First-principles data

## monoclinic Cu2HgSnSeS3 (No. 8)
DFT (r2SCAN) results
average phonon frequency ⟨ω⟩: 165 cm⁻¹
Debye temperature from the first moment of the phonon density of states: 316 K
maximum phonon gap width Δω_max: 40 cm⁻¹
ZPE: 30.7 meV/atom
c_V(298 K): 0.300 J/(g K)

## PdIn6Ga2O8 (Fm-3m), holes
HSE06+SOC results
remark: The holes are so heavy that they may hop rather than move in bands, which the calculation assumes
S at carrier concentration 1e+18 cm⁻³ and T = 300 K: 852 μV K⁻¹
S at carrier concentration 1e+19 cm⁻³ and T = 300 K: 654 μV K⁻¹
S at carrier concentration 1e+20 cm⁻³ and T = 300 K: 456 μV K⁻¹
S at carrier concentration 1e+21 cm⁻³ and T = 300 K: 259 μV K⁻¹